{"compound": "KInSn2", "space_group": "P212121, no. 19", "method": "DFT (r2SCAN)", "density [g/cm³]": 5.06, "energy above competing phases [meV/atom]": -1, "cohesive energy [eV/atom]": 2.72}
{"compound": "RbTlBi2S4", "space_group": "R-3m, no. 166", "method": "r²SCAN+rVV10", "density [g/cm³]": 6.30, "energy above competing phases [meV/atom]": 0, "cohesive energy [eV/atom]": 3.29}
{"compound": "LiAsF6·H2O", "space_group": "Imma, no. 74", "method": "r²SCAN+rVV10", "density [g/cm³]": 3.09, "energy above competing phases [meV/atom]": -2, "cohesive energy [eV/atom]": 3.80}
{"compound": "HgPt4S5", "space_group": "I-4m2, no. 119", "method": "DFT (r2SCAN)", "density [g/cm³]": 9.54, "energy above competing phases [meV/atom]": 72, "cohesive energy [eV/atom]": 4.21}
{"compound": "LiNiSn", "space_group": "F-43m, no. 216", "method": "DFT (r2SCAN)", "density [g/cm³]": 5.94, "energy above competing phases [meV/atom]": 186, "cohesive energy [eV/atom]": 3.29, "states at Fermi level [per eV per atom]": 0.54}
{"compound": "Hf2Pt3", "space_group": "I4/mmm, no. 139", "method": "DFT (r2SCAN)", "density [g/cm³]": 17.76, "energy above competing phases [meV/atom]": 10, "cohesive energy [eV/atom]": 7.14, "states at Fermi level [per eV per atom]": 0.40}
{"compound": "LaY2Ge6", "space_group": "P-4m2, no. 115", "method": "DFT (r2SCAN)", "density [g/cm³]": 6.26, "energy above competing phases [meV/atom]": 49, "cohesive energy [eV/atom]": 4.60, "states at Fermi level [per eV per atom]": 0.38}
{"compound": "CsAg2F5", "space_group": "I41md, no. 109", "method": "DFT (r2SCAN)", "density [g/cm³]": 4.73, "energy above competing phases [meV/atom]": 117, "cohesive energy [eV/atom]": 3.04}
{"compound": "Mo2Ni3Si Laves phase", "method": "DFT-PBE", "density [g/cm³]": 8.93, "energy above competing phases [meV/atom]": -33, "cohesive energy [eV/atom]": 5.58, "states at Fermi level [per eV per atom]": 1.08}
{"compound": "TiMoI2Cl4", "space_group": "C2", "method": "r²SCAN+U+rVV10", "density [g/cm³]": 3.77, "energy above competing phases [meV/atom]": 40}
{"compound": "VB3O6", "space_group": "C2/c", "method": "r²SCAN+U", "density [g/cm³]": 2.73, "energy above competing phases [meV/atom]": 50}
{"compound": "ScIrS3", "space_group": "R-3", "method": "DFT (r2SCAN)", "density [g/cm³]": 5.96, "cohesive energy [eV/atom]": 5.25}
{"compound": "SOCl3", "space_group": "P1", "method": "r²SCAN+D4", "density [g/cm³]": 1.98, "energy above competing phases [meV/atom]": 32}
{"compound": "FeCoNiSi", "space_group": "F-43m", "method": "DFT (r2SCAN)", "density [g/cm³]": 7.58, "energy above competing phases [meV/atom]": 117, "cohesive energy [eV/atom]": 4.98, "states at Fermi level [per eV per atom]": 0.40}
{"compound": "Gd3WO6Cl3", "space_group": "P63/m, no. 176", "method": "DFT (r2SCAN)", "density [g/cm³]": 7.45, "energy above competing phases [meV/atom]": -13, "cohesive energy [eV/atom]": 6.24}
{"compound": "Cs3LuBr6", "space_group": "P21/c", "method": "r²SCAN+rVV10", "density [g/cm³]": 4.22, "energy above competing phases [meV/atom]": 38, "cohesive energy [eV/atom]": 3.67}